Simulation summary

Ga₄GeSb₂Se (space group I4̄2m, tetragonal) / r²SCAN+rVV10 / average self-force constant of Ga: 129 N/m / average self-force constant of Ge: 169 N/m / average self-force constant of Sb: 166 N/m / average self-force constant of Se: 101 N/m
KNaReH₉ (space group Pnma, orthorhombic), T/K = 300 / r²SCAN / κL along a in a single 100 nm grain: 1.6 W/(m·K) / phonon thermal conductivity in the b direction inside one 100 nm grain: 1.8 W/(m·K) / lattice thermal conductivity along the c axis within a single 100 nm grain: 1.6 W/(m·K)
BaSrYSbO₆ (space group F4̄3m, cubic) / r²SCAN (remark: has imaginary modes) / electronic contribution to the dielectric constant: 3.81 / refractive index (RI): 1.95 / birefringence magnitude: 0.000 / R (below Eg): 0.104 / αe: 17.0 Å³ per formula unit / largest ωLO among the polar modes: 748 cm⁻¹
Sr2ScTaO6 (space group P21/c), at 300 K / r²SCAN / lattice thermal conductivity (κl) along [100]: 3.2 W/(m·K) / lattice thermal conductivity κl in the b direction: 3.5 W/(m·K) / κph ∥ c: 3.3 W/(m·K)